When SrMgSn2Cl8 (P2/m) is calculated with r²SCAN+rVV10, the Sr-site Vzz is 4.27 ×10²¹ V/m², the Sr-site field-gradient asymmetry parameter is 0.72, the Sr NQCC (absolute value) is 31.5 MHz, the Sr NQR frequency ν_NQR (highest line) is 5.02 MHz, the Mg-site Vzz is -0.165 ×10²¹ V/m² and the Mg-site field-gradient asymmetry parameter is 0.98.